First-principles data

| Crystal | Case | Theory | Remark | Result |
|---|---|---|---|---|
| Si dangling bond backed by two O and one Si near the SiO₂/Si(001) interface (model 2) | 0.9 Å into the amorphous SiO2 from interface 1, total charge 0, reaction: Si• + H2 → Si-H + H | LC-ωPBE | one path at one site in one model; an end point may not be fully relaxed; the same calculation in HSE06 missed its lab check | initial-state energy relative to the isolated neutral dangling bond and gas-phase H₂ 0.02 eV; ΔE_TS vs. DB⁰ + H₂(g) 0.82 eV; E_FS − E(DB⁰) − E(H₂, gas) 0.70 eV; ΔE(∞), reactants and products each at infinite separation 0.68 eV |
| near-interface Si dangling bond with two Si neighbours and one O neighbour in Al:HfO₂/SiO₂/Si(001) | 0.5 Å into the Si from interface 1, the upper (001) face of Si against SiO2, total charge 0, reaction: Si• + H2 → Si-H + H | r2SCAN+rVV10 | one path at one site in one model; the same calculation in HSE06 missed its lab check | initial-state energy relative to the isolated neutral dangling bond and gas-phase H₂ -0.02 eV; ΔE_TS vs. DB⁰ + H₂(g) 0.85 eV; ΔE(∞), reactants and products each at infinite separation 0.99 eV |
| Ge DB backed by three Ge atoms near the Ge(001)/GeO₂ interface | 1.5 Å into the Ge from interface 2, total charge 0, reaction: Ge• + H2 → Ge-H + H | RPBE | one path at one site in one model; the released atom ends up bonded, not free; not checked against measurements | initial-state energy relative to the isolated neutral dangling bond and gas-phase H₂ 0.66 eV; ΔE_TS vs. DB⁰ + H₂(g) 1.94 eV; ΔE(∞), reactants and products each at infinite separation 2.12 eV |
| N dangling bond bonded to two Si, close to the interface of Si₃N₄ on polar Al₀.₂₅Ga₀.₇₅N faces | 4.8 Å into the amorphous Si3N4 from interface 2, the N face, (000-1), of Al0.25Ga0.75N against Si3N4, total charge 0, reaction: N• + H2 → N-H + H | HISS | one path at one site in one model; not checked against measurements | initial-state energy relative to the isolated neutral dangling bond and gas-phase H₂ 0.41 eV; ΔE_TS vs. DB⁰ + H₂(g) 0.58 eV; E_FS − E(DB⁰) − E(H₂, gas) -0.04 eV; ΔE(∞), reactants and products each at infinite separation -0.28 eV |
| Si dangling bond backed by two Si and one Ge near the interface of the HfO₂/SiO₂ stack on Si₀.₅Ge₀.₅(001) strained to Si | 0.5 Å into the Si0.5Ge0.5 from interface 1, the upper (001) face of Si0.5Ge0.5 against SiO2, total charge 0, reaction: Si• + H2 → Si-H + H | r²SCAN | one path at one site in one model; the bonds that change differ from those named; the released atom ends up bonded, not free; the same calculation in HSE06 missed its lab check | initial-state energy relative to the isolated neutral dangling bond and gas-phase H₂ -0.26 eV; ΔE_TS vs. DB⁰ + H₂(g) 1.19 eV; E_FS − E(DB⁰) − E(H₂, gas) -0.06 eV; ΔE(∞), reactants and products each at infinite separation 1.20 eV |
| Ge_2Si≡Ge• defect near the interface of SiO₂ on unstrained Si₀.₂₅Ge₀.₇₅(001) | 0.5 Å into the Si0.25Ge0.75 from interface 2, total charge 0, reaction: Ge• + H2 → Ge-H + H | LC-ωPBE | one path at one site in one model; the released atom ends up bonded, not free; the reactants have a lower arrangement; the same calculation in HSE06 missed its lab check | initial-state energy relative to the isolated neutral dangling bond and gas-phase H₂ 0.74 eV |
| Si4O5N2 on Si(001) | Si dangling bond (backed by three Si, a centre of the Pb family) near the interface, 0.9 Å into the Si from interface 1, total charge 0, reaction: Si• + H2 → Si-H + H | LC-ωPBE | one path at one site in one model; the released atom ends up bonded, not free; the reactants have a lower arrangement; the same calculation in HSE06 missed its lab check | initial-state energy relative to the isolated neutral dangling bond and gas-phase H₂ 0.77 eV |
| Ge DB backed by three Ge atoms near the Ge(001)/Al₂O₃ interface | 0.6 Å into the Ge from interface 2, the lower (001) face of Ge against Al2O3, total charge 0, reaction: Ge• + H2 → Ge-H + H | r²SCAN | one path at one site in one model; the released atom ends up bonded, not free; an end point may not be fully relaxed; not checked against measurements | initial-state energy relative to the isolated neutral dangling bond and gas-phase H₂ 0.17 eV; ΔE_TS vs. DB⁰ + H₂(g) 1.58 eV; ΔE(∞), reactants and products each at infinite separation 1.66 eV |
| dangling bond of N3≡Si• type near the Si₃N₄ interface with both polar faces of GaN | 1.0 Å into the amorphous Si3N4 from interface 2, the N face, (000-1), of GaN against Si3N4, total charge 0, reaction: Si• + H2 → Si-H + H | HSE | one path at one site in one model; not checked against measurements | initial-state energy relative to the isolated neutral dangling bond and gas-phase H₂ 0.19 eV; ΔE_TS vs. DB⁰ + H₂(g) 0.76 eV; ΔE(∞), reactants and products each at infinite separation 0.58 eV |
| C DB backed by three Si atoms near the interface of SiO₂ with the polar faces of 4H-SiC, interface model 4 | 0.8 Å into the 4H-SiC from interface 2, the C face, (000-1), of 4H-SiC against SiO2, total charge 0, reaction: C• + H2 → C-H + H | HISS | one path at one site in one model; the same calculation in HSE06 missed its lab check | initial-state energy relative to the isolated neutral dangling bond and gas-phase H₂ 0.27 eV; ΔE_TS vs. DB⁰ + H₂(g) 0.95 eV; E_FS − E(DB⁰) − E(H₂, gas) 0.24 eV; ΔE(∞), reactants and products each at infinite separation 0.08 eV |
| N3≡Ga• dangling bond near the Al₂O₃/Al₀.₂₅Ga₀.₇₅N(0001) interface | 0.9 Å into the Al0.25Ga0.75N from interface 1, the Ga face, (0001), of Al0.25Ga0.75N against Al2O3, total charge 0, reaction: Ga• + H2 → Ga-H + H | r²SCAN | one path at one site in one model; not checked against measurements | initial-state energy relative to the isolated neutral dangling bond and gas-phase H₂ 0.85 eV; ΔE_TS vs. DB⁰ + H₂(g) 1.48 eV; E_FS − E(DB⁰) − E(H₂, gas) 1.41 eV; ΔE(∞), reactants and products each at infinite separation 1.41 eV |
| In DB (neighbors: 2 P, 1 O) near the HfO₂/InP(001) interface (In-terminated InP) | 0.9 Å into the InP from interface 2, the lower cation-terminated (001) face of InP against HfO2, total charge 0, reaction: In• + H2 → In-H + H | HSE | one path at one site in one model; the dangling bond's spin starts on another atom; the released atom ends up bonded, not free; not checked against measurements | initial-state energy relative to the isolated neutral dangling bond and gas-phase H₂ -0.03 eV; ΔE_TS vs. DB⁰ + H₂(g) 1.83 eV; E_FS − E(DB⁰) − E(H₂, gas) 1.21 eV; ΔE(∞), reactants and products each at infinite separation 2.00 eV |
| SiO₂/Si₀.₇₅Ge₀.₂₅(110) strained to Si | Si dangling bond (backed by three Si, a centre of the Pb family) near the interface, 0.9 Å into the Si0.75Ge0.25 from interface 1, total charge 0, reaction: Si• + H2 → Si-H + H | HISS | one path at one site in one model; the released atom ends up bonded, not free; the reactants have a lower arrangement; the same calculation in HSE06 missed its lab check | initial-state energy relative to the isolated neutral dangling bond and gas-phase H₂ 0.27 eV |
| Si dangling orbital (•Si≡Ge2Si) in the near-interface region of HfO₂/SiO₂ on (001)-oriented Si₀.₇₅Ge₀.₂₅ strained to the Si lattice | 0.6 Å into the Si0.75Ge0.25 from interface 4, the lower (001) face of Si0.75Ge0.25 against SiO2, total charge 0, reaction: Si• + H2 → Si-H + H | HSE | one path at one site in one model; the released atom ends up bonded, not free; an end point may not be fully relaxed; this method missed its lab check | initial-state energy relative to the isolated neutral dangling bond and gas-phase H₂ 0.33 eV; ΔE(∞), reactants and products each at infinite separation 1.21 eV |